HSE06 run on BaPd2Ag4 (I4/mmm), (100) surface, 3.5 Å film (remark: doubtful: it includes the strain energy of another functional's geometry) finished: E_surf = 0.9 J m⁻²
PET-OMat-S (machine-learned potential) run on CaY2Au2CuIn3 (Amm2), (110) surface, 7.1 Å film finished: E_surf = 1.0 J m⁻²
SCAN+rVV10 run on IrZrSi (100) (Pnma, orthorhombic), 13.0 Å film (remark: doubtful: it includes the strain energy of another functional's geometry) finished: E_surf = 2.9 J m⁻²
vdW-DF-C09 run on iridium (11-20) (R-3m, rhombohedral), 10.8 Å film (remark: doubtful: it includes the strain energy of another functional's geometry) finished: E_surf = 3.8 J m⁻²
BEEF-vdW run on TiVFeCo (F-43m), (110) surface, 8.2 Å film (remark: doubtful: it includes the strain energy of another functional's geometry) finished: E_surf = 2.3 J m⁻²
r2SCAN run on strontium digermanide (11-20) (R-3m, rhombohedral), 6.2 Å film finished: E_surf = 0.6 J m⁻²
SCAN+rVV10 run on RhTiAs (110) (F-43m, cubic), 6.2 Å film (remark: doubtful: it includes the strain energy of another functional's geometry) finished: E_surf = 2.1 J m⁻²
HSE06 run on PdCrAs (001) (Pnma, orthorhombic), 3.8 Å film (remark: doubtful: it includes the strain energy of another functional's geometry) finished: E_surf = 1.1 J m⁻²
SevenNet-0 (machine-learned potential) run on Bi3Sb2Te2 (100) (C2/m, monoclinic), 14.4 Å film finished: E_surf = 0.1 J m⁻²
PBEsol run on δ′-dititanium nitride (101), 14.9 Å film finished: E_surf = 2.7 J m⁻²
LDA run on Fe4HfGe6 (001) (I-42m, tetragonal), 8.6 Å film (remark: doubtful: it includes the strain energy of another functional's geometry) finished: E_surf = 2.2 J m⁻²
PBEsol+D3(BJ) run on CdNaAs (001) (Pnma, orthorhombic), 8.0 Å film (remark: doubtful: it includes the strain energy of another functional's geometry) finished: E_surf = 0.8 J m⁻²